CuAu-I ordered In0.5Ga0.5As (space group P-4m2, tetragonal), H–Sn complex (H_i–Sn_In), In and Ga in alternate (001) planes (the real alloy is mostly random), charge 0, atom: As with 2 Ga at 2.48 to 2.50 Å, 1 Sn at 2.61 Å and 1 In at 2.64 Å, 2.6 Å from the defect by PBEsol ΔSCF on r²SCAN geometries (remark: such values missed their lab check; one k-point can split like atoms by about 0.3 eV) => ΔBE(As 3d) vs. defect-free bulk 0.10 eV
rutile GeO2 (space group P42/mnm), Ag on Ge's site, charge -1, spin 1, about D2h symmetry, nucleus: Ge with 6 O at 1.84 to 1.92 Å, 3.44 Å from the atom with the most spin, mean of 4 alike by PBEsol on HSE06 geometries (remark: the isotropic part lacks core polarization) => isotropic ⁷³Ge hyperfine constant -0.69 MHz, ⁷³Ge dipolar hyperfine constant T (A∥ = a_iso + 2T) -0.14 MHz